{"compound": "gas-phase reaction Si3H8 + NH3 → SiH2(SiH3)(NH2) + SiH4", "method": "ωB97M-V//PBE0-D3(BJ)", "remark": "not checked against measurements; the barrier from the reactants' complex may be much higher", "activation enthalpy at 298 K (one step, from separated reactants) [kJ/mol]": 147.8, "Gibbs energy of activation at 298 K and 1 bar (one step, from separated reactants) [kJ/mol]": 191, "Gibbs energy of activation at 500 K and 1 bar (one step, from separated reactants) [kJ/mol]": 220, "Gibbs energy of activation at 700 K and 1 bar (one step, from separated reactants) [kJ/mol]": 249}
{"compound": "gas-phase reaction CoCp(CO) + SiF(OH)(OSiH3)2 → CoH(OSiF(OSiH3)2)Cp(CO)", "system": "second reactant: a molecular model of a silanol beside a fluoride; surface modeled: silica", "method": "ωB97M-V//ωB97X-D3(BJ)", "remark": "not checked against measurements", "activation enthalpy at 298 K (from separated reactants, triplet path) [kJ/mol]": 106.8}